Computed values

## normal Al-O bond near the interface of a-ZrO2 on a-Al2O3, 1.0 Å into the amorphous Al2O3 from interface 1, total charge 0, reaction: Al-O + H2 → Al-H + H-O
DFT-r2SCAN results
remark: one path at one site in one model; only H's modes are counted, with one too many at the saddle; not checked against measurements
zero-point correction to the forward barrier (with hydrogen): -0.033 eV
zero-point correction to the forward barrier (with deuterium): -0.023 eV
zero-point correction to the reverse barrier (with hydrogen): -0.041 eV
zero-point correction to the reverse barrier (with deuterium): -0.029 eV
zero-point correction to the reaction energy (with hydrogen): 0.008 eV
zero-point correction to the reaction energy (with deuterium): 0.006 eV